Computed values

DFT (r2SCAN) gives the Al_Si defect in Hf2TiSiO8 (I-4m2, tetragonal) (1 out of 4) an energy of substitution of 2.83 eV.
mBEEF predicts that the Bi_Pb defect in SrPb2Te3 (C2/m, monoclinic) (1 out of 10) (remark: doubtful: it includes the strain energy of another functional's geometry) has an energy of substitution of 1.26 eV.
MACE-MPA-0 (machine-learned potential) predicts that the Ag_Ir defect (site 1 of 2) in CrRuIr6 (P4/mmm, tetragonal) (1 out of 24) has an energy of substitution of 1.83 eV.
hybrid DFT (HSE06) gives Zr substituting for Nb in LiNbTe2 (P63/mmc) (1 in 8) (remark: doubtful: it includes the strain energy of another functional's geometry) an energy of substitution of -1.03 eV.